Calculated properties

At the DFT (PBEsol) level, MgCd2Se3 in P3m1 shows a softest optical mode frequency at q = 0 (negative if unstable) of 21.95 cm⁻¹.
According to r2SCAN+D3(BJ), BiSbSSe2 in P3m1 (on the lattice of InSbSSe2) has a softest optical mode frequency at q = 0 (negative if unstable) of 51.57 cm⁻¹.